* Ba₂SnTcO₆ (P4/mmm): HSE formation energy -2.25 eV/atom
* K₄Th₃O₈ (C2/m): GGA-PBE net magnetic moment 0.00 μB/atom
* K₃AuSe₂ (R-3c): GGA-PBE formation energy -0.99 eV/atom
* CrReRuP (I-4): r²SCAN volume 13.1 Å³/atom
* Ba₇O₂(O₂)₅ (Cmcm): r²SCAN net magnetic moment 0.00 μB/atom
* Rb₂Y₂NF₅ (P4/mmm): r²SCAN bulk modulus 67 GPa
* MnO (P-6m2): r²SCAN+U density 5.35 g/cm³, energy above competing phases 56 meV/atom; vs experimental value: MnO (manganosite, cubic, Fm-3m): density 5.37 g/cm³
* TlTcO4 (I41/amd): r²SCAN electronic permittivity by r2SCAN 3.32